Within optB88-vdW, LaAg2Sn [P63/mmc] (remark: doubtful: it includes the strain energy of another functional's geometry) is found to have an E_f of -0.4 eV atom⁻¹.